Computed values

Within r²SCAN, orthorhombic Ca₃Ga₂Sn₂ intermetallic (Immm, #71) is found to have a cell volume per atom of 27.3 Å³ per atom.